monoclinic HfO2 (space group P21/c), Al on Hf's site next to Sn on Hf's site, charge -1 | DFT-r2SCAN | Bader charge of O (mean over 2 atoms 4.0 Å from the defect's centre): -1.34 e | Bader charge of Hf (one atom 4.6 Å from the defect's centre): 2.64 e
wurtzite ZnO (space group P63mc), Mo on Zn's site, charge +4, no free-carrier scattering, 1e20 defects/cm³ | PBEsol (partly with r²SCAN force constants) + T-matrix and Boltzmann transport (remark: the same calculation in r2SCAN missed its lab check on dopants that give free carriers; the defect's scattering is probably a little low; the change in the bonds probably reaches beyond the atoms calculated; rough, as a distortion around the defect is nearly unstable) | lattice thermal conductivity at 300 K (perpendicular to c): 16.6 W/(m K) | lattice thermal conductivity at 300 K (along c): 17.7 W/(m K)
third intermediate in the aqueous cleavage of the Si-N bond of SiF3-NH2 (a cluster model of silicon nitride) by OH⁻, 3 further explicit waters, etchant at 1 mol/L, associative path; at this point: adduct | B3LYP-D4/C-PCM | Si-N distance (bond to the leaving group): 1.948 Å | Si-O distance (new bond): 1.622 Å | angle between the new bond and the bond to the leaving group: 94 degrees
clean Ru(0001) surface, C atom (bonded to 2 H, C and Ru; one of 2 alike) of intact adsorbed tricarbonyl(2,3-dimethylbutadiene)ruthenium, adsorption density 0.99 nm⁻² | r²SCAN on r²SCAN+rVV10 geometries (remark: at best metastable, as a reacted form is lower; a charge-transfer final state, so the main line may lie higher) | Bader charge of C (with the core hole, counting its charge): -1.19 e | adsorbate's gain of Bader electrons with the core hole (which overstates the charge transfer): 0.80
diamond cubic silicon, interstitial Sc, total spin moment of 1 μB in the +2 charge state and 2 μB in the +1 charge state | HISS (remark: the spin is unsure; from an extrapolated curve; such barriers missed their lab check, and real ones can be far lower) | classical capture barrier from the configuration-coordinate curves (electron capture at charge +2): 1.41 eV | classical capture barrier from the configuration-coordinate curves (hole capture at charge +1): 2.35 eV
amorphous InGaZnO4 of low density (5.53 g/cm³), In atom (with a share of the trapped electrons; neighbours O at 2.10, 2.15, 2.18, 2.47 and 2.50 Å; nearest metal Zn at 2.94 Å; 4.96 Å from the defect) at interstitial H (charge -1; as a hydroxyl; nearest metals Zn at 2.5 Å, Ga at 2.6 Å, In at 2.7 Å, Zn at 2.8 Å and Ga at 3.0 Å) | DFT-r2SCAN (remark: a learned potential made the glass; the structure isn't a minimum in HSE06; metals trap two of the electrons, and in HSE06 such forms are almost never as stable as charge +1; includes a lasting rearrangement of the glass) | gain of s electrons in the atom's sphere (relative to the same atom without the defect): 0.06
clean Mo(110) surface, reaction Ru(EtCp)(NC4H4) → Ru(EtCp)* + NC4H4* (Ru(EtCp)(NC4H4) = (ethylcyclopentadienyl)(pyrrolyl)ruthenium), 1.12 nm² periodic slab, gas held at 10 Pa | transition-state theory on optB88-vdW//r²SCAN+rVV10 (remark: r2SCAN+rVV10 missed its lab check on sticking probabilities; a higher saddle may lie on the way; the adsorbed molecule has a nearly broken bond) | log10 of the rate constant of the reaction from the adsorbed state in s⁻¹ (250 °C): 9.3
α-cristobalite SiO2(101) with 4.9 single silanols per nm², C atom (in C4H11OSi; bonded to 3 H and C) of the adsorbed product of the step O-H* + SiMe3(OEt) → O-SiMe2(OEt)* + CH4, coverage 0.61 per nm² | PBEsol ΔSCF on r²SCAN+rVV10 geometries (remark: its lab check passed, but had no case like this; the product may have lower forms) | core-level C 1s binding energy (from the vacuum level of the adsorbate-free surface, calibrated to one measured line): 290.70 eV
bixbyite indium sesquioxide (space group No. 206), vacant In site, charge +1, spin 1, on the In site with 6 O at a mean 2.19 Å, about C1 symmetry, nucleus: In with 5 O at 2.10 to 2.19 Å, 4.58 Å from the atom with the most spin, mean of 2 alike | r²SCAN on HSE06 geometries (remark: a lower, rearranged state exists; the state is in doubt) | quadrupole coupling eQVzz/h of ¹¹⁵In: 276 MHz | net spin on the atom (in its Voronoi cell): -0.001 electrons
a free-standing (001) film of 6 cation layers cut from anatase (I41/amd) TiO2, 2×2 cell, with 1 × (3 O replaced by 2 N) on each face per 57 Å² cell | r²SCAN+rVV10 (remark: not checked against measurements) | mean bond length of O bound to 1 cation (at the surface): 1.70 Å | mean Bader charge of O bound to 1 cation (at the surface): -1.04 e | mean bond length of O bound to 2 cations (at the surface): 1.87 Å | mean Bader charge of O bound to 2 cations (at the surface): -1.09 e | mean bond length of O bound to 3 cations (at the surface): 2.00 Å | mean Bader charge of O bound to 3 cations (at the surface): -1.22 e
Cl-terminated Si(001)-(2×1) with one subsurface P atom directly below the reaction site, reaction H(g) + Cl* → HCl(g) (abstraction by a radical) at a surface Si atom, surface cell area 2.36 nm² | RPBE//r²SCAN+rVV10 (remark: r2SCAN+rVV10 missed its lab check on barriers) | activation barrier (from the adsorbed state): 0.13 eV | transition-state energy (relative to the separated reactants): 0.22 eV | reverse barrier (from the adsorbed products): 1.98 eV | overall barrier (largest rise from any state to a later one, desorption included): 0.22 eV
dissociation of Al(N(CH3)2)2Cl* into Al(N(CH3)2)2* and Cl* on Al/Co-terminated CoAl(110) | rev-vdW-DF2 (remark: this method missed its lab check; the barrier may be far too high, as the path may not begin at the reactant's lowest pose) | activation barrier from the adsorbed reactant: 0.35 eV | energy of the transition state relative to the gas-phase reactant: -2.26 eV
tetragonal polymorph of Hf0.5Zr0.5O2 (P42/nmc) with cerium replacing 6.25% of the host cations, epitaxially strained to the (001) plane of the polar phase at 0% biaxial strain, in its own lowest-energy orientation, single Hf15Zr15Ce2O64 SQS | DFT-PBEsol (remark: not checked against measurements) | mean optical permittivity: 5.53
V atom dissolved interstitially in amorphous Ti42C17N41, atom relaxed after insertion at the largest voids, unweighted mean over sites | PBEsol on r²SCAN geometries (remark: not checked against measurements; a learned potential made the glass) | solution energy (against bulk V): -1.11 eV
cubic titanium monocarbide (TiC) (space group No. 225), Mg impurity, chemical-potential range limited by precipitation of the pure elements or by vacancies forming spontaneously, without other compounds as competing phases | PBEsol on r²SCAN geometries (remark: not checked against measurements) | equilibrium activation energy of diffusion as an interstitial, from its most stable site (Ti-rich): 6.15 eV | equilibrium activation energy of diffusion as an interstitial, from its most stable site (C-rich): 6.82 eV
interstitial F at the coincidence interface of Si-terminated CoSi2(111) with two sheets of graphene, most stable interstitial site, one solute atom per 1.10 nm², matched at 3:7 surface cells, rotated by 10.9°, graphene strained by 0.1% and 0.1% | r²SCAN+rVV10 (remark: not checked against measurements; an idealized interface, with no sites tried inside the graphene) | segregation energy from an interstitial site in bulk CoSi2 (negative if bound): -3.92 eV